First-principles data

Calculations on MoSeTe (C2/m) with rev-vdW-DF2 yield an electron band mass of 0.56 mₑ.